DFT results

Q: What does HSE06 hybrid DFT give for Al₅PAs₄ (R3m, no. 160)?
A: The calculated E_gap is 2.08 eV.

Task: estimate the DFT-LDA result for NaSr₂OsS₆ (Fm-3m, no. 225) (remark: doubtful: it includes the strain energy of another functional's geometry).
Answer: ΔH_f -0.87 eV per atom

Task: estimate the DFT (PBEsol) result for Ta₃Ti₂C₅ (C2/m, no. 12).
Answer: mean density of states in a window of roughly ±0.2 eV centred on E_F 0.300 states/eV per atom

Task: estimate the r2SCAN meta-GGA result for LaPd₂In (P6₃/mmc, no. 194) (under an applied pressure of 2 GPa) (remark: doubtful: the average over energy may be far from the value at the Fermi level itself, and can even change the other way).
Answer: mean density of states in a window of roughly ±0.2 eV centred on E_F 0.505 states/eV per atom